* RbTaSiS5 (space group P-1): r2SCAN+rVV10 distance between the nearest silicon and sulfur atoms 2.10 Å, distance between the nearest tantalum and sulfur atoms 2.31 Å, distance between the nearest rubidium and sulfur atoms 3.38 Å
* PdIrTe6 (space group R-3, no. 148): r2SCAN+rVV10 distance between the nearest iridium and tellurium atoms 2.65 Å, distance between the nearest palladium and tellurium atoms 2.70 Å